amorphous InGaZnO<sub>4</sub> (a-InGaZnO<sub>4</sub>), O atom (bonded to 1 Ga and 3 Zn; 3.80 Å from the defect) at interstitial H (charge -1; as a hydroxyl; nearest metals Zn at 2.2 Å, Zn at 2.4 Å, In at 2.8 Å, Ga at 2.9 Å and Zn at 3.1 Å) by LAK on r²SCAN geometries (remark: such values missed their lab check; a learned potential made the glass; metals trap two of the electrons, and in HSE06 such forms are almost never as stable as charge +1; includes a lasting rearrangement of the glass) → ¹⁷O C_Q -2.75 MHz